DFT results

Formula & Symmetry & System & Theory & Remark & ΔE$_{sub}$ [eV] \\
\hline
BaPt$_2$Al$_2$ & Cmme & point defect $\mathrm{Sn_{Al}}$ (4-fold site), 1 in 12 & MACE-MPA-0 (machine-learned potential) & doubtful & 0.34 \\
K2SrSnCl6 & R3 & Ba substituting for K (site 2 of 2), 1 in 6 & rMS-RPBEl & doubtful: it includes the strain energy of another functional's geometry & -0.64 \\
InAl$_3$B$_2$P$_6$ & P1 & point defect $\mathrm{Ge_{In}}$, 1 in 4 & SCAN+rVV10 & doubtful: it includes the strain energy of another functional's geometry & 0.70 \\
Mo$_3$S$_4$ & R$\bar{3}$ & vanadium replacing Mo, 1 in 12 & DFT (PBEsol) & doubtful & -0.48 \\
MgPd$_5$Te & P4/mmm & point defect $\mathrm{I_{Te}}$, 1 in 4 & r2SCAN meta-GGA & - & 1.38 \\
Zr$_3$AlC$_2$ MAX phase & - & point defect $\mathrm{Ta_{Zr}}$ (3-fold site), 1 in 24 & PET-OMAD-S (machine-learned potential) & - & 0.04 \\
Ba$_2$ZnNAs & P2$_1$/m & point defect $\mathrm{Al_{Zn}}$, 1 in 8 & DFT (PBEsol) & - & -0.39 \\
Rh2Pd & P-3m1 & Ag substituting for Pd, 1 in 9 & DFT (PBEsol) & - & 0.46 \\
Ti$_6$AuGa$_5$ & Immm & point defect $\mathrm{Ta_{Ti}}$ (next to 2 Au, 6 Ga and 4 Ti), 1 in 18 & PET-OMat-S (machine-learned potential) & - & 0.62 \\
Y$_3$Ag$_2$Al & P4/mmm & point defect $\mathrm{Zn_{Ag}}$, 1 in 8 & r2SCAN-L & doubtful: it includes the strain energy of another functional's geometry & -0.16 \\
K$_2$Te$_3$ & Pnma & point defect $\mathrm{S_{Te}}$ (6-fold site), 1 in 24 & DFT (PBEsol) & - & 0.15 \\
LaPd$_8$In$_2$ & P$\bar{1}$ & point defect $\mathrm{Au_{Pd}}$ (site 4 of 4), 1 in 24 & PET-OMat-S (machine-learned potential) & - & 0.09 \\
Mg$_2$Zn$_2$S$_3$Se & R3m & point defect $\mathrm{Li_{Zn}}$ (next to 4 S), 1 in 8 & HSE06 hybrid DFT & doubtful: it includes the strain energy of another functional's geometry & 1.23 \\
SrAg$_2$SiTe$_4$ & I222 & point defect $\mathrm{In_{Si}}$, 1 in 4 & r2SCAN meta-GGA & - & -0.61 \\
Rb2ZrBr6 & I4/m & Cs substituting for Rb, 1 in 8 & DFT (PBEsol) & - & -0.23 \\
chalcopyrite AgInS$_2$ & I$\bar{4}$2d & point defect $\mathrm{Rh_{Ag}}$, 1 in 8 & PET-OMat-S (machine-learned potential) & - & 1.46 \\
Ta3Ir & Pm-3n & Pt substituting for Ir, 1 in 8 & OFR2 & doubtful: it includes the strain energy of another functional's geometry & 0.15 \\
CdSnPSb & P1 & point defect $\mathrm{Bi_{Sn}}$, 1 in 10 & vdW-DF-cx & doubtful: it includes the strain energy of another functional's geometry & 0.98 \\
HfZr$_5$P$_6$ & C2/m & point defect $\mathrm{Ti_{Zr}}$ (site 3 of 3), 1 in 15 & HSE06 hybrid DFT & - & 0.84 \\
AgCd$_2$GaSe$_4$ & Pm & point defect $\mathrm{Ge_{Ga}}$, 1 in 4 & PET-OMat-S (machine-learned potential) & - & 0.81 \\
Ga$_2$Al & P4/mmm & point defect $\mathrm{In_{Ga}}$, 1 in 36 & SG4 & doubtful: it includes the strain energy of another functional's geometry & 0.26 \\
Ga$_8$Te$_5$S$_3$ & P3m1 & point defect $\mathrm{Se_{S}}$ (site 2 of 3), 1 in 9 & PET-OMat-S+D3(BJ) (machine-learned potential) & - & 0.11 \\
SnSb3 & R-3m & Pb substituting for Sb, 1 in 24 & vdW-DF-C09 & doubtful: it includes the strain energy of another functional's geometry & 0.28 \\
MgCd$_2$HgS$_4$ & Pm & point defect $\mathrm{Sb_{Mg}}$, 1 in 4 & DFT (PBEsol) & - & 4.02 \\